crystal & system & theory & remark & ⁷¹Ga C_Q [MHz] \\
\hline
glassy InGaZnO$_{4}$ & Ga atom (bonded to 4 O; 2.21 Å from the defect) at an O vacancy holding one H (charge -1; as H on metal; the missing O was bonded to 3 In and 1 Ga; nearest metals Ga at 1.5 Å, Zn at 1.9 Å, Ga at 2.2 Å, Zn at 3.2 Å and Ga at 3.3 Å) & LAK on r²SCAN geometries & such values missed their lab check; a learned potential made the glass; metals trap two of the electrons, and in HSE06 such forms are almost never as stable as charge +1 & 24.5 \\